Task: estimate the G0W0 from r2SCAN + r2SCAN relaxation energies result for the point defect Wᵢ in zircon-type HfSiO₄ (remark: a lower state may be missing; spin-orbit coupling matters here, and is left out; less sure for a partly filled d or f shell; an unsure finite-size correction; the host's gap may be too narrow; not converged with the cell's size; not checked against measurements).
Answer: E(6+/5+) - E_VBM 1.72 eV and E(2−/4−) - E_VBM 6.73 eV

Q: What does DFT (r2SCAN) give for a (11-22) slab of TaN in P-6m2 (WC-type structure, 15.4 Å slab, relaxed in the 1×1 cell, cut between atomic planes 1.03 Å apart, with Ta and N outermost on both sides, for the outermost N atom)?
A: The vertical shift from the bulk lattice site (positive towards the vacuum) is -0.03 Å, the lateral displacement relative to the bulk-terminated position is 0.23 Å, the net Bader charge is -1.59 e and the d_min(N-Ta) is 1.974 Å.